Q: What does PBEsol give for the B2Co2Hf (1 0 0) surface (space group I4/mmm, No. 139) (5.1 Å film)?
A: The surface energy is 3.57 J/m².

Task: estimate the PBEsol result for the AlIrLiTa (1 1 0) surface (space group F-43m, No. 216) (15.1 Å film).
Answer: surface energy 2.51 J/m²

Task: estimate the PET-MAD-S 1.6 (machine-learned potential) result for the (110) surface of Sc3Ru2Ga (space group P4/mmm) (9.1 Å film).
Answer: surface energy 1.90 J/m²

Task: estimate the PBEsol result for the (010) surface of Y3Ni2Si2 (space group Immm) (10.1 Å film).
Answer: surface energy 1.63 J/m²

Q: What does PBEsol give for the AsCuSr (11-20) surface (space group P-6m2, No. 187) (6.2 Å film)?
A: The surface energy is 1.00 J/m².

Task: estimate the LAK result for the (010) surface of HfSn2GeO8 (space group Cmmm) (10.0 Å film) (remark: doubtful: it includes the strain energy of another functional's geometry).
Answer: surface energy 1.40 J/m²

Q: What does HISS give for the Cd3S3TeZn (11-20) surface (space group P3m1, No. 156) (8.3 Å film) (remark: doubtful: it includes the strain energy of another functional's geometry)?
A: The surface energy is 0.22 J/m².

Q: What does HISS give for the (110) surface of Sc3Rh2Al (space group P4/mmm) (4.6 Å film) (remark: doubtful: it includes the strain energy of another functional's geometry)?
A: The surface energy is 1.59 J/m².

Task: estimate the r2SCAN result for the Se5Te (1 0 0) surface (space group C2, No. 5) (15.8 Å film) (remark: doubtful: it includes the strain energy of another functional's geometry).
Answer: surface energy 0.24 J/m²

Task: estimate the PET-MAD-S 1.6 (machine-learned potential) result for the AsRu5Ta2 (1 0 0) surface (space group Pbam, No. 55) (5.4 Å film).
Answer: surface energy 2.70 J/m²

Task: estimate the r²SCAN+SOC result for the Ca2N5W2 (0 0 1) surface (space group C2/m, No. 12) (11.4 Å film) (remark: doubtful: it includes the strain energy of another functional's geometry).
Answer: surface energy 0.82 J/m²

Task: estimate the r²SCAN+SOC result for the AsLa2Pd2Si (11-20) surface (space group P-6m2, No. 187) (10.7 Å film) (remark: doubtful: it includes the strain energy of another functional's geometry).
Answer: surface energy 1.30 J/m²

Task: estimate the LDA result for the CuNiYZn (11-20) surface (space group R3m, No. 160) (6.2 Å film) (remark: doubtful: it includes the strain energy of another functional's geometry).
Answer: surface energy 1.63 J/m²

Task: estimate the PET-OMat-S (machine-learned potential) result for the ordered ZrIn0.5Al0.5 (1 0 0) surface (space group I-4m2, No. 119) (6.2 Å film).
Answer: surface energy 1.44 J/m²

Q: What does LDA give for the F6GaNb (0 0 1) surface (space group Fm-3m, No. 225) (13.4 Å film) (remark: doubtful: it includes the strain energy of another functional's geometry)?
A: The surface energy is 0.07 J/m².

Q: What does PBEsol give for the In4Ti5 (1 1 0) surface (space group I4/mmm, No. 139) (14.3 Å film)?
A: The surface energy is 1.75 J/m².

Q: What does sX-LDA give for the (11-20) surface of Mg3N2 (space group R-3c) (10.8 Å film) (remark: doubtful: it includes the strain energy of another functional's geometry)?
A: The surface energy is 1.81 J/m².

Q: What does PBEsol give for the (11-20) surface of Ba2Pt6AlP (space group R-3m) (13.1 Å film)?
A: The surface energy is 1.14 J/m².

Q: What does rigid-ion Morse (force field) give for the dicalcium stannate (1 0 0) surface (space group Pbam, No. 55) (8.6 Å film)?
A: The surface energy is 1.70 J/m².

Q: What does HSE06 give for the GaPt2Zr2 (0 1 0) surface (space group C2/c, No. 15) (11.2 Å film) (remark: doubtful: it includes the strain energy of another functional's geometry)?
A: The surface energy is 1.84 J/m².

Q: What does PBEsol give for the C2N2Ti5V3 (0 1 0) surface (space group Cm, No. 8) (6.8 Å film)?
A: The surface energy is 2.65 J/m².

Q: What does PBEsol give for the (110) surface of RhPdNiAl (space group F-43m) (4.2 Å film)?
A: The surface energy is 1.97 J/m².

Task: estimate the r2SCAN result for the Au3InSc4 (11-20) surface (space group R-3m, No. 166) (9.6 Å film).
Answer: surface energy 1.13 J/m²

Q: What does PBEsol give for the (001) surface of Co2Pt4Ni3 (space group C2/m) (12.8 Å film)?
A: The surface energy is 1.53 J/m².

Q: What does PBEsol give for the NaPSe3 (0 1 0) surface (space group C2/m, No. 12) (15.3 Å film)?
A: The surface energy is 0.20 J/m².

Task: estimate the HSE06 result for the Fe8Mn (1 1 0) surface (space group I4/mmm, No. 139) (11.8 Å film) (remark: doubtful: it includes the strain energy of another functional's geometry).
Answer: surface energy 2.23 J/m²

Q: What does HSE06 give for the (110) surface of Ru3ZnSi2 (space group P4/mmm) (8.2 Å film) (remark: doubtful: it includes the strain energy of another functional's geometry)?
A: The surface energy is 2.18 J/m².

Task: estimate the PBEsol result for the Sn2SrTe3 (0 1 0) surface (space group C2/m, No. 12) (6.8 Å film).
Answer: surface energy 0.62 J/m²

Q: What does WC give for the IrPtSc2 (1 1 0) surface (space group P4/mmm, No. 123) (6.8 Å film) (remark: doubtful: it includes the strain energy of another functional's geometry)?
A: The surface energy is 1.64 J/m².

Q: What does HISS give for the AlLuMgO4 (11-20) surface (space group R3m, No. 160) (5.0 Å film) (remark: doubtful: it includes the strain energy of another functional's geometry)?
A: The surface energy is 1.39 J/m².

Q: What does r²SCAN+SOC give for the Li3Ni2O6Sb (0 1 0) surface (space group C2/m, No. 12) (4.5 Å film) (remark: doubtful: it includes the strain energy of another functional's geometry)?
A: The surface energy is 1.51 J/m².

Q: What does PBEsol give for the T-yttrium orthoniobate (0 0 1) surface (8.2 Å film)?
A: The surface energy is 0.92 J/m².